Task: estimate the r2SCAN+rVV10 result for the reaction Bi(CH3)3(g) → Bi(CH3)2* + CH3* (dissociative adsorption; Bi(CH3)2 goes to the In atom and CH3 to the P atom) at the two atoms of one dimer (bare In and bare P) on clean InP(001)-2×4 with mixed dimers (2.77 nm² cell).
Answer: outward dipole change Δμ per cell (TS − initial surface) 0.19 e Å and Δμ (outward, per cell), adsorbed products minus pre-step surface 0.15 e Å

Task: estimate the optB88-vdW//rev-vdW-DF2 result for the reaction CH3NC(CH3)O* → CH3C(O)NCH2* + H* on Co(0001) (remark: not checked against measurements).
Answer: surface reaction energy ΔE, each adsorbate in its own cell 0.09 eV

Q: What does LDA on r2SCAN+rVV10 geometries give for polar o-HfO₂ (101) (bulk Pmn2_1, free-standing slab, 6 cation layers) (indexed on a 3.4 × 5.1 × 3.8 Å cell, with 1 H2O taken up on each face per 26 Å² cell, faces named by its polarization as cut) (remark: not checked against measurements; the film left that phase as it relaxed, and what it became depends on the search)?
A: The slab energy in excess of the bulk crystal and free H₂O at 0 K, divided by the total area of both surfaces is 0.338 J/m^2 and the energy measured from the monoclinic (P21/c) bulk and a reservoir of free H₂O at 0 K is 192.7 meV per cation.

Q: What does rev-vdW-DF2 give for Ni(cyclo[CCHCHCHCH])(CH₂CHCH₂)* → Ni(CH₂CHCH₂)* + cyclo[CCHCHCHCH]* on Al-terminated Ni₂Al₃(101̄1) (remark: this method puts whole depositions too far uphill; an adsorbate's ring lies on the surface, and has nearly left its metal)?
A: The surface reaction energy ΔE, each adsorbate in its own cell is -0.26 eV.